DFT results

Formula & System & Functional & Remark & Result \\
\hline
CsCl-type RhAl(110) / C11b WSi2(110) junction & listed bottom to top, common cell with 11:8 surface unit cells, peak strain 2.1%, successive crystals' close-packed directions rotated 13° & LAK + Landauer transport & the same calculation in r2SCAN missed its lab check on sharp joins of pure metals; an idealized interface; sensitive to the cell, as the crystal has few channels & resistance–area product (RA) 16.0 fΩ m²; mean electron reflection coefficient for incidence from the bottom RhAl layer 88.4 %; R̄ (incident from the upper WSi2) 62.7 %; Landauer conductance per unit area 0.04719 ×10¹⁵ S/m² \\
asymmetric 61.9° grain boundary (1 -5 5)/(-7 -1 1) (Σ17) in L12 Ni3Si & - & r2SCAN + Landauer transport & this method missed its lab check on pure metals' clean boundaries; a form of nearly equal energy has another resistance; its electronic or magnetic state is unsure & resistance–area product (RA) 11.5 fΩ m²; mean reflection coefficient for electrons arriving from the (1 -5 5) grain 78.7 %; mean reflection coefficient for electrons arriving from the (-7 -1 1) grain 77.0 %; Landauer conductance per unit area 0.06775 ×10¹⁵ S/m² \\